Calculated properties

O substituting for one Rh atom 2.2 Å beneath the stepped Rh(211) surface, O does not stay on-site when relaxed by rev-vdW-DF2 (remark: this method missed its lab check on pure metals; metastable, as the impurity lies over 1 eV lower away from the site) → substitution energy ΔE_sub (O reservoir: H₂O gas minus H₂, Rh reservoir: solid Rh) 3.31 eV, energy of segregation from the corresponding site 4.5 Å deep to this site (negative if favorable) -0.30 eV
single chlorine solute atom on a substitutional site 3.0 Å below the (101̄0) surface of ruthenium by RPBE on rescaled rev-vdW-DF2 geometries (remark: the same calculation in rev-vdW-DF2 missed its lab check on pure metals) → energy to replace one ruthenium atom with chlorine, referred to gaseous HCl less half a molecule of H₂ and to solid ruthenium 4.94 eV, energy of segregation from the corresponding site 4.6 Å deep to this site (negative if favorable) 0.03 eV